Q: What does r2SCAN give for the complex formed by Ga incorporated on the Hf sublattice and Y incorporated on the Zr sublattice in HfZrO4 in Pc, no. 7 (polar orthorhombic phase, alternating Hf/Zr (001) layers, charge state 0) (remark: such values missed their lab check)?
A: The initial-state shift in O 1s core-electron binding energy (ΔCEBE) from its perfect-crystal value, for a single atom 1.2 Å from the defect center is -0.22 eV, the initial-state shift in O 1s core-electron binding energy (ΔCEBE) from its perfect-crystal value, for a single atom 1.5 Å from the defect center is 2.38 eV, the initial-state shift in O 1s core-electron binding energy (ΔCEBE) from its perfect-crystal value, for a single atom 2.0 Å from the defect center is 2.66 eV, the initial-state O 1s core-level binding-energy shift relative to the perfect crystal (single atom 2.7 Å from the defect center, lower value of the 2 inequivalent sites at that distance) is -0.34 eV, the O 1s BE(defective) − BE(pristine), initial state only, single atom, higher-valued of 2 kinds of site at 2.7 Å from the defect centre is -0.28 eV and the initial-state shift in O 1s core-electron binding energy (ΔCEBE) from its perfect-crystal value, for a single atom 2.8 Å from the defect center is -0.01 eV.

Task: estimate the r2SCAN result for the complex formed by Sc incorporated on the Hf sublattice and Y incorporated on the Hf sublattice in monoclinic HfO2 in P21/c, no. 14 (charge state 0) (remark: such values missed their lab check).
Answer: oxygen 1s initial-state chemical shift in binding energy, referenced to the perfect lattice and averaged over the 2 atoms in the higher-valued of 2 distinct sets lying 3.0 Å from the centre of the defect -0.17 eV, initial-state shift in O 1s core-electron binding energy (ΔCEBE) from its perfect-crystal value, for a single atom 3.1 Å from the defect center -0.06 eV, initial-state shift in O 1s core-electron binding energy (ΔCEBE) from its perfect-crystal value, for a single atom 3.6 Å from the defect center -0.29 eV, initial-state shift in O 1s core-electron binding energy (ΔCEBE) from its perfect-crystal value, for a single atom 3.7 Å from the defect center -0.12 eV, initial-state shift in O 1s core-electron binding energy (ΔCEBE) from its perfect-crystal value, for a single atom 3.8 Å from the defect center -0.46 eV and initial-state shift in O 1s core-electron binding energy (ΔCEBE) from its perfect-crystal value, for a single atom 4.3 Å from the defect center 0.26 eV

Q: What does r2SCAN give for Li incorporated on the Mg sublattice in B1 MgO (charge state -1) (remark: such values missed their lab check)?
A: The O 1s ΔBE (initial state, defective minus perfect crystal, 6-atom average at 2.2 Å from the defect center) is -0.78 eV.

Task: estimate the r2SCAN result for Bi incorporated on the Al sublattice in rhombohedral LaAlO3 in R-3c, no. 167 (charge state +2) (remark: such values missed their lab check).
Answer: O 1s ΔBE (initial state, defective minus perfect crystal, 6-atom average at 2.0 Å from the defect center) 1.34 eV

Q: What does r2SCAN give for the complex formed by Zr incorporated on the Ga sublattice and interstitial O in β-Ga2O3 (q = +1, sites: Ga (6 O at 1.94–2.07 Å) and O (3 Ga at 1.84–1.94 Å)) (remark: such values missed their lab check)?
A: The initial-state shift in O 1s core-electron binding energy (ΔCEBE) from its perfect-crystal value, for a single atom 1.1 Å from the defect center is 2.28 eV, the initial-state shift in O 1s core-electron binding energy (ΔCEBE) from its perfect-crystal value, for a single atom 1.5 Å from the defect center is 2.68 eV, the initial-state O 1s core-level binding-energy shift relative to the perfect crystal (single atom 2.2 Å from the defect center, lower value of the 2 inequivalent sites at that distance) is 0.34 eV, the O 1s BE(defective) − BE(pristine), initial state only, single atom, higher-valued of 2 kinds of site at 2.2 Å from the defect centre is 0.59 eV, the initial-state shift in O 1s core-electron binding energy (ΔCEBE) from its perfect-crystal value, for a single atom 2.6 Å from the defect center is 0.41 eV and the initial-state shift in O 1s core-electron binding energy (ΔCEBE) from its perfect-crystal value, for a single atom 2.7 Å from the defect center is 0.49 eV.

Q: What does r2SCAN give for the complex formed by Y incorporated on the Ge sublattice and Y incorporated on the Ge sublattice in α-quartz GeO2 in P3121, no. 152 (charge state 0) (remark: such values missed their lab check)?
A: The initial-state shift in O 1s core-electron binding energy (ΔCEBE) from its perfect-crystal value, for a single atom 3.4 Å from the defect center is 0.07 eV, the initial-state O 1s core-level binding-energy shift relative to the perfect crystal (single atom 3.8 Å from the defect center, lower value of the 2 inequivalent sites at that distance) is 0.74 eV, the O 1s BE(defective) − BE(pristine), initial state only, single atom, higher-valued of 2 kinds of site at 3.8 Å from the defect centre is 1.59 eV, the initial-state O 1s core-level binding-energy shift relative to the perfect crystal (single atom 3.9 Å from the defect center, lower value of the 2 inequivalent sites at that distance) is -1.70 eV, the O 1s BE(defective) − BE(pristine), initial state only, single atom, higher-valued of 2 kinds of site at 3.9 Å from the defect centre is 0.93 eV and the initial-state O 1s core-level binding-energy shift relative to the perfect crystal (single atom 4.1 Å from the defect center, lower value of the 2 inequivalent sites at that distance) is -1.66 eV.